Computed values

[r²SCAN ΔSCF on HSE06 geometries] a-Al₂O₃-coated a-In₃GaZn₂O₈, O atom (bonded to 1 Ga at 1.88 Å, 2 Zn at 1.95 to 2.05 Å and 1 In at 2.31 Å; 5.3 Å from the defect's centre; 6.9 Å into the amorphous In3GaZn2O8 from the other interface) at an O vacancy with added 2 F (charge 0; 6.6 Å into the amorphous In3GaZn2O8 from the interface) in a stack (remark: atoms' shifts narrowly missed their lab check; one small model of the interface; includes a wider rearrangement of the stack): EB − ⟨EB⟩ for O 1s (average taken inside the amorphous In₃GaZn₂O₈ without the defect) = 1.15 eV
[r²SCAN] amorphous In-Ga-Zn-O (In:Ga:Zn = 2:1:3), Ga atom (neighbours O at 1.82, 1.86 and 1.90 Å; H at 1.55 Å; nearest metal Zn at 3.04 Å; 1.55 Å from the defect) at an O vacancy with one H 2.2 Å away (charge -1; as H on metal; the missing O was bonded to 1 Ga and 2 Zn; the metals nearest to the vacant site are In at 1.6 Å, In at 1.8 Å, Ga at 2.5 Å, Zn at 2.6 Å and Zn at 3.2 Å) (remark: not checked against measurements; a learned potential made the glass; the structure isn't a minimum in HSE06; metals trap two of the electrons, and in HSE06 such forms are almost never as stable as charge +1; includes a lasting rearrangement of the glass; without the cell's charged background, about 0.2 eV higher per unit of positive charge; with the core hole its sign may differ): initial-state ΔBE(Ga 1s) vs. the Ga mean in the defect-free film = 0.04 eV, initial-state Ga 1s core-level binding energy shift relative to the same atom in the defect-free structure = 0.20 eV
[r²SCAN ΔSCF on r²SCAN+rVV10 geometries] hydroxylated (0001) surface of α-Al₂O₃ with a bridging OH density of 15.3 nm⁻², O atom (bonded to C and Ta; accepting 2 H bonds from O; one of 5 alike) of intact adsorbed Ta(OEt)5, surface coverage 0.73 nm⁻² (remark: not checked against measurements): core-level O 1s binding-energy shift (relative to O bonded to C and Ta in gaseous Ta(OEt)5) = -0.97 eV, initial-state part of the O 1s shift (relative to O bonded to C and Ta in gaseous Ta(OEt)5) = -0.13 eV, final-state (screening) part of the O 1s shift (relative to O bonded to C and Ta in gaseous Ta(OEt)5) = -0.84 eV
[transition-state theory on r²SCAN+rVV10 with RPBE's prefactor] a single Cr adatom on Ni(111) (remark: this method missed its lab check on barriers; only a scale, as the barrier is under 3 kT): rate constant k_hop(25 °C) per path, easiest direction = 2.6e+11 s⁻¹, rate constant k_hop(100 °C) per path, easiest direction = 3.7e+11 s⁻¹, rate constant k_hop(250 °C) per path, easiest direction = 5.6e+11 s⁻¹, rate constant k_hop(400 °C) per path, easiest direction = 7e+11 s⁻¹
[a mean-field microkinetic model on optB88-vdW//rev-vdW-DF2 (worse than guessing on published processes)] AB-type thermal ALD process for NiSi on Ni/Si-terminated NiSi(111) (A = Ni(EtCp)2, B = SiH₃N(CH₃)₂), doses: 10 Pa for 2 s then 100 Pa for 10 s, with 5 s purges (remark: this model missed its lab check; growth from the precursor alone may be false; the model has no sink for the precursor's carbon, so any that stays limits growth; no growth of NiSi, with solid SiC favoured; that may be false, as this functional puts deposition too far uphill): net Ni gain per ALD cycle at a substrate temperature of 300 °C = 0.00 atoms/nm², net Si gain per ALD cycle at a substrate temperature of 300 °C = 0.00 atoms/nm², net Ni gain per ALD cycle at a substrate temperature of 400 °C = 0.00 atoms/nm², net Si gain per ALD cycle at a substrate temperature of 400 °C = 0.00 atoms/nm²
[HISS] O_i near the a-HfO₂/a-In₂O₃ interface, charge-dependent bonding (+2: 1 Hf + 2 O, -2: 3 Hf), 0.3 Å within a-HfO₂ from interface 2 (remark: one site in one model; a metastable level in HSE06; not converged with the cell's size; its depth differs with its charge; the same calculation in HSE06 missed its lab check): thermodynamic transition level ε(0/-1) relative to the valence band maximum of amorphous In₂O₃ = 2.66 eV
[HSE06] beta-Ga₂O₃, Ca–Ga defect pair (Ca(Ga)–Gaᵢ), charge +1, spin 1/2, on the Ga site with 6 O at a mean 2.00 Å, about C1 symmetry, nucleus: Ca with 6 O at 2.16 to 2.30 Å, part of the defect, 5.9 Å from the atom with the most spin (remark: this charge is never the stable one; the isotropic part lacks core polarization): principal ⁴³Ca hyperfine coupling smallest in magnitude = 0.00 MHz, ⁴³Ca principal hyperfine constant A2 (middle in magnitude) = 0.01 MHz, principal ⁴³Ca hyperfine coupling largest in magnitude = -0.13 MHz
[PBEsol on HSE06 geometries] monoclinic HfO₂ (space group P2₁/c), Zr–vacancy defect pair (ZrHf–VO), charge +1, spin 1/2, on the O site with 3 Hf at a mean 2.08 Å, about C1 symmetry, nucleus: O with 3 Hf at 2.04 to 2.17 Å, 3.73 Å from the atom with the most spin: ¹⁷O isotropic hyperfine coupling constant = -8.02 MHz, electron–nuclear dipolar coupling constant T for ¹⁷O (A∥ = A_iso + 2T) = -1.38 MHz, ¹⁷O NQCC = 0.94 MHz, integrated spin magnetization in the atom's Voronoi volume = 0.034 electrons
[r²SCAN with HSE06 band edges] O₃PbZr (space group Pbam), Co interstitial (Coᵢ) (remark: a lower state may be missing; a charge may not be stable; a further charge may be stable): lower limit of the stable charge states = -3 e
[r²SCAN] amorphous ternary oxide containing indium and zinc in a mole ratio of 1 to 3, O atom (bonded to 3 In and 1 Zn at 2.07 to 2.45 Å), sample 7, generated by quenching, no defect introduced (remark: such values missed their lab check; a learned potential made the glass): NQCC C_Q for ¹⁷O = 4.17 MHz, asymmetry ηQ of the quadrupole coupling tensor = 0.79
[harmonic transition-state theory on rev-vdW-DF2] bond scission SiH₃Cl* → SiH₂Cl* + H* on Ru/Si-terminated CsCl-structure RuSi(110) bearing 6.2 coadsorbed CO per nm², A = 0.97 nm² (remark: this method missed its lab check on clean surfaces' barriers; it may split as it lands): base-10 logarithm of the forward reaction rate constant in s⁻¹ at 200 °C = 6.5, base-10 logarithm of the forward reaction rate constant in s⁻¹ at 300 °C = 7.6, base-10 logarithm of the forward reaction rate constant in s⁻¹ at 400 °C = 8.5
[HSE06 (partly with r²SCAN force constants) + T-matrix and Boltzmann transport] 4H-CSi (space group P6₃mc), Zn interstitial (Znᵢ), 4H, charge q = 0, n_def = 1 × 10²⁰ cm⁻³ (remark: the same calculation in r2SCAN missed its lab check; from a small supercell, whose images affect the defect strongly): κL (⊥ c, 300 K) = 169 W/mK, phonon thermal conductivity parallel to the c-axis at T = 300 K = 148 W/mK